Computed values

Task: estimate the r2SCAN+rVV10 result for the etch step *AlCl2 + HCl(g) → *AlCl2-Cl + H (on 1 Cl) (HCl splitting its H-Cl bond; once the site has reacted with 2 HCl) on bare α-Al2O3(1-102) (1.22 nm² cell) (remark: charges from the smooth valence density).
Answer: transition-state Bader charge summed over all atoms of the incoming gas -0.14 e

Q: What does PBE0-D3(BJ)//ωB97X-D3(BJ) give for the reactant complex of the gas-phase ligand exchange Ru(acac)2(CO)2 + BH3 → RuH(acac)(CO)2 + BH2OC(CH3)(CHC(CH3)(O)) (singlet; acac: acetylacetonate) (remark: not checked against measurements)?
A: The enthalpy change from the free reactants at 298 K is -71.6 kJ/mol.

Task: estimate the r2SCAN+rVV10 result for a bilayer of α-In2Se3-type In2S3 (fourfold side down) on α-In2Se3-type In2S3 (fourfold side up) sliding from AcBbA BcCaB to AcBbA CaAbC stacking (at -2% biaxial strain, sites lettered from the bottom, anions in capitals) (remark: not checked against measurements; a layer's own planes slip at some shifts, so it may keep its form only by symmetry).
Answer: unit-cell parameter frozen at the single-layer value for the imposed strain 3.790 Å, change in the potential step ΔV = V(vacuum above) − V(vacuum below) -17.3 mV, out-of-plane 2D switchable polarisation (magnitude of ΔP$_z$/2) 0.077 pC/m, energy per unit area required to separate the layers 15.51 meV/Å² and maximum interfacial shear stress between the sliding layers 329 MPa

Q: What does HSE06 give for a C vacancy near the interface of SiO$_2$ on the polar faces of 4H-SiC (model 3) (C-terminated (000$\bar{1}$) 4H-SiC/SiO$_2$ interface 2, site 0.7 Å from it on the 4H-SiC side, bonded to 4 Si) (remark: one site in one model; the defect moves or rebonds away from this site; includes a wider rearrangement of the stack; not converged with the cell's size; this method missed its lab check)?
A: The disproportionation energy U_eff for 2 D^q → D^(q+1) + D^(q−1), q = +1 is -3.57 eV.

Task: estimate the HISS + transition-state theory with a kT/h prefactor result for a regular O atom near the interface of SiO2 on Si0.5Ge0.5(001) strained to Si (0.1 Å into the Si0.5Ge0.5 from interface 2, total charge +1, reaction: H in a bond of the channel → H on the interface's O) (remark: one path at one site in one model; more than one step, with one saddle converged; not checked against measurements).
Answer: lg(k$_f$/s⁻¹), ZPE-corrected, at 125 °C -8.4, lg(k$_f$/s⁻¹), ZPE-corrected, at 400 °C 0.6, log10 of the ZPE-corrected reverse rate constant in s⁻¹ at 125 °C -6.7 and log10 of the ZPE-corrected reverse rate constant in s⁻¹ at 400 °C 1.5

Q: What does HSE06 on r2SCAN geometries give for substitutional Pt on the Ge site at the 90° Shockley partial dislocation in Ge [Fd$\bar{3}$m, no. 227] (Burgers vector 1/6⟨112⟩, line along ⟨110⟩, glide plane (111), core structure: glide set, with the double-period reconstruction, one defect per 16.1 Å of line) (remark: the same calculation in r2SCAN missed its lab check in Si; an electronic state is unsure)?
A: The E$_b$ to the dislocation (E$_b$ > 0 attractive), E$_F$ − E$_{VBM}$ = 0.04 eV is 0.94 eV and the E$_b$ to the dislocation (E$_b$ > 0 attractive), E$_F$ − E$_{VBM}$ = 0.61 eV is 1.42 eV.

Q: What does r2SCAN on HSE06 geometries give for an O vacancy adjacent to a P substitutional on Si (V$_\text{O}$–P$_\text{Si}$) in zircon-type ZrSiO$_4$ (charge 0, spin 1/2, about Cs symmetry, nucleus: O with 1 P at 1.63 Å and 2 Zr at 2.16 to 2.25 Å, 4.31 Å from the atom with the most spin, mean of 2 alike)?
A: The ¹⁷O quadrupole coupling constant is -4.63 MHz and the integrated spin magnetization in the atom's Voronoi volume is 0.023 electrons.

Q: What does r2SCAN give for a freestanding 0.83-nm-diameter nanowire oriented along the [100] direction of AlOs [Pm$\bar{3}$m, no. 221] (12 atoms per unit cell, composition Al$_6$Os$_6$) (remark: magnetic here, unlike the bulk, perhaps spuriously)?
A: The mean bond-length relaxation (d$_{relaxed}$ − d$_{ideal}$)/d$_{ideal}$ from the ideal cut is 0.2 % and the maximum internuclear distance across the wire is 7.1 Å.

Q: What does LAK on r2SCAN geometries give for an H atom (of a hydroxyl; nearest O at 0.973 and 2.21 Å; its O has Zn at 2.06 Å (which has 4 O), Zn at 2.15 Å (4 O), In at 2.25 Å (6 O)) at interstitial H (charge +1; as a hydroxyl; nearest metals Zn at 2.4 Å, Zn at 2.5 Å, In at 2.6 Å, Ga at 2.6 Å and Ga at 2.8 Å) in amorphous 4:1:1 indium-gallium-zinc oxide (remark: such values missed their lab check, which had only other elements; a learned potential made the glass)?
A: The nuclear quadrupole coupling constant C_Q of ²H is 0.279 MHz and the η$_Q$ is 0.02.

Q: What does G0W0@ωB97X-D3(BJ)//ωB97X-D3(BJ) give for gaseous AlH3(thf) (name: trihydrido(tetrahydrofuran)aluminium) (remark: not checked against measurements)?
A: The vertical ionization energy from occupied level 14 (counted from the HOMO, degenerate levels as one) is 24.9 eV, the vertical ionization energy from occupied level 15 (counted from the HOMO, degenerate levels as one) is 26.0 eV and the vertical ionization energy from occupied level 16 (counted from the HOMO, degenerate levels as one) is 33.6 eV.

Q: What does r2SCAN+rVV10 give for NO on Si-CH$_3$-terminated α-cristobalite SiO$_2$(101) (4.9 Si-CH$_3$ per nm²) (adsorbed without dissociation, 0.61/nm²) (remark: not checked against measurements; at best metastable, as a reacted form is lower in r2SCAN+rVV10)?
A: The adsorption energy, defined as E(adsorbate/surface) − E(surface) − E(free adsorbate) is -0.16 eV.

Q: What does HSE06 give for a vacancy on the Ga site near the interface of HfO$_2$ and GaAs (110) (depth 7.1 Å in GaAs from interface 2, the lower (110) GaAs face in contact with HfO$_2$, bonded to 4 As) (remark: one site in one model; a metastable level; this method missed its lab check)?
A: The E(-1/-2) − E$_V$, with E$_V$ of GaAs is 0.35 eV, the depth of the (-1/-2) level below the GaAs conduction band minimum is 0.90 eV, the -1/-2 trap level above the valence band edge of amorphous HfO$_2$ is 3.54 eV and the thermodynamic transition level (-1/-2), energy below the conduction band minimum of amorphous HfO$_2$ is 2.02 eV.

Q: What does DD-PBE0 on HSE06 geometries give for a Mg substitutional on Al adjacent to a C substitutional on N (Mg$_\text{Al}$–C$_\text{N}$) in wurtzite AlN (charge 0, spin 1, about Cs symmetry, nucleus: Al with 3 N at 1.85 to 1.88 Å and 1 C at 2.01 Å, 2.01 Å from the atom with the most spin, mean of 2 alike) (remark: the ground state is unsure; the isotropic part lacks core polarization)?
A: The isotropic ²⁷Al HFCC is -5.10 MHz and the axial part b of the aluminum-27 hyperfine interaction (A∥ = A$_{iso}$ + 2b) is 7.16 MHz.

Task: estimate the harmonic transition-state theory on r2SCAN+rVV10//rev-vdW-DF2 result for PH$_3$(a) → PH$_2$(a) + H(a) on the Cu(111) facet (remark: the same calculation in rev-vdW-DF2 missed its lab check on barriers).
Answer: 200 °C forward rate constant, log10(k/s⁻¹) 8.1, 300 °C forward rate constant, log10(k/s⁻¹) 8.9, 400 °C forward rate constant, log10(k/s⁻¹) 9.4, common logarithm of the rate constant of the back reaction in s⁻¹ per site, at 300 °C and unit coverages 6.2 and base-10 logarithm of the reactive sticking coefficient at 300 °C 0.0

Task: estimate the r2SCAN ΔSCF on r2SCAN+rVV10 geometries result for a Cl atom (in C3H7Cl2Si; bonded to Si) of reacted Si(nPr)Cl3 (split into C3H7Cl2Si (on Cu and O) and Cl (on Cu)) on bare Cu2O(111) (coverage 0.81 per nm²) (remark: not checked against measurements; another termination may be more stable; the surface is metastable, as it has a lower form; includes a rearrangement of the slab; other products may be lower).
Answer: ΔE$_B$(Cl 2p3/2) vs. gas-phase Si(nPr)Cl$_3$ Cl bonded to Si -0.82 eV, initial-state part of the Cl 2p3/2 shift (relative to Cl bonded to Si in gaseous Si(nPr)Cl3) 0.67 eV and final-state (screening) part of the Cl 2p3/2 shift (relative to Cl bonded to Si in gaseous Si(nPr)Cl3) -1.49 eV

Task: estimate the r2SCAN+rVV10 result for a neutral Ge atom on C's site in H-covered diamond(001)-2×1 (1.01 nm² supercell).
Answer: mean Ge–host bond length at a layer-9 site 1.77 Å

Task: estimate the RPBE on rescaled rev-vdW-DF2 geometries result for O penetration into Ti(0001) (oxygen coverage 1.9 nm⁻², from the most favorable site on the surface to the most favorable one at most 2.15 Å beneath it) (remark: the same calculation in rev-vdW-DF2 missed its lab check; magnetic, but relaxed without spin).
Answer: zero-point-exclusive overall barrier height 1.85 eV

Q: What does binary-encounter-Bethe (BEB) theory on G0W0 levels//ωB97X-D3(BJ) give for gaseous SiF2(OMe) (name: difluoro(methoxo)silicon) (remark: not checked against measurements)?
A: The electron-impact TICS at 70 eV is 8.96 Å², the electron-impact TICS at 100 eV is 9.22 Å², the electron-impact TICS at 200 eV is 7.95 Å², the electron-impact TICS at 500 eV is 5.00 Å² and the electron-impact TICS at 1000 eV is 3.11 Å².

Q: What does LAK on r2SCAN geometries give for a Zn atom (bonded to 4 O; 3.96 Å from the defect) at an O vacancy (charge +2; the missing O was bonded to 2 Ga and 1 Zn; nearest metals Zn at 2.2 Å, Ga at 2.7 Å, Ga at 3.3 Å, Ga at 3.5 Å and Zn at 3.5 Å) in amorphous oxide of Ga and Zn in the atomic ratio 2:1 (remark: such values missed their lab check; a learned potential made the glass; the sign means little, as η is near 1)?
A: The ⁶⁷Zn NQCC (C_Q) is 29.7 MHz.

Q: What does HSE06 ΔSCF give for a Ga atom (bonded to 4 O at 1.89 to 2.01 Å and 1 S at 2.24 Å; bonded to the added S; 0.7 Å into the amorphous InGaZnO4 from the interface) at an O vacancy with added S (charge 0; 2.6 Å into the amorphous InGaZnO4 from the interface) in a stack of amorphous Al2O3 on amorphous InGaZnO4 (remark: atoms' shifts narrowly missed their lab check; one small model of the interface)?
A: The Ga 2p core-level shift relative to the same atom in the defect-free structure is 0.08 eV.

Task: estimate the r2SCAN result for an O atom (neighbours Ga at 1.80 Å (which has 4 O), Ga at 2.03 Å (3 O), In at 2.11 Å (5 O); 3.17 Å from the defect) at an O vacancy (charge 0; the missing O was bonded to 1 In and 3 Ga; nearest metals Ga at 1.5 Å, Ga at 2.0 Å, Ga at 2.4 Å, In at 2.5 Å and Ga at 3.2 Å) in amorphous 1:4:1 indium-gallium-zinc oxide (remark: not checked against measurements; a learned potential made the glass; with the core hole its sign may differ).
Answer: initial-state O 1s core-level binding energy shift relative to the O average in the defect-free film -0.07 eV and O 1s binding energy shift without final-state effects, relative to the same atom in the absence of the defect -0.55 eV

Q: What does r2SCAN on HSE06 geometries give for Fe on Ga's site next to Mg on Ga's site in wurtzite GaN [P63mc] (charge 0, spin 2, about Cs symmetry, nucleus: N with 1 Fe at 1.93 Å and 3 Ga at 1.96 to 1.98 Å, 1.93 Å from the atom with the most spin) (remark: the sign means little, as η is near 1)?
A: The ¹⁴N NQCC is -0.66 MHz.

Q: What does optB88-vdW//rev-vdW-DF2 give for the CH$_3$CH$_2$I* → CH$_2$CH$_2$I* + H* step on an Ru(0001) slab with 3.1 Me-amd per nm² already adsorbed (1.59 nm² cell, Me-amd: N,N'-dimethylacetamidinate) (remark: the same calculation in rev-vdW-DF2 missed its lab check on clean surfaces' barriers; only an estimate, as no saddle converged; a reactant or product has no intact minimum; the clean surface's cell may differ in width; the clean surface's value is doubtful; further bonds break past the saddle)?
A: The ΔE$_{TS}$ relative to the clean surface (gas-phase reference for both) is 1.54 eV.

Task: estimate the RPBE ΔSCF on r2SCAN+rVV10 geometries result for a surface Al atom (bonded to 8 Al, and to N of the adsorbate; level with the adsorbate-free surface's top heavy atom; one of 2 alike) beside the adsorbed product of the step N2H4 → NHNH2* + H* (N2H4 dissociates at a bond to H) on bare Al(111) slab (areal coverage of 0.91 per square nanometer) (remark: its lab check passed, but had no case like this; the product may have lower forms).
Answer: Al 2p3/2 BE (vs. E$_F$, one-point calibration to experiment) 73.02 eV and Al 2p3/2 BE shift from the substrate signal 0.37 eV